Calculated properties

Crystal, Space group, Theory, Bulk modulus B [GPa]
CeTeH, "P63/mmc, #194", GGA-PBEsol, 67
Ti2TaW3, P3m1, GGA-PBEsol, 224
ZrAu2Ga, "Fm-3m, #225", PET-OMat-S (machine-learned potential), 125
AgScS2, "P3m1, #156", GGA-PBEsol, 80
LaPdSn, P63/mmc, GGA-PBEsol, 76
Sr2AgAuO4, "C2/m, #12", GGA-PBEsol, 92
SrAl2Y, "Fm-3m, #225", GGA-PBEsol, 48
Mg4Hg2Te3S3, P1, PET-OMAD-S (machine-learned potential), 44
GeSi5C6, "C222, #21", r²SCAN, 221
Cd2GeSiAs4, I-42m, MACE-MPA-0 (machine-learned potential), 51
Ag2HgSiSSe3, "Cm, #8", GGA-PBEsol, 50
Y4GaSi3, "Cm, #8", PET-OMat-S (machine-learned potential), 82
AuCu2Zn, "P4/mmm, #123", HSE, 125
Cd3SSeTe, "Imm2, #44", Stillinger-Weber (force field), 50
stannite Ag2ZnSnTe4, -, GGA-PBEsol, 47
GaNbO4, "F-43m, #216", SevenNet-0 (machine-learned potential), 81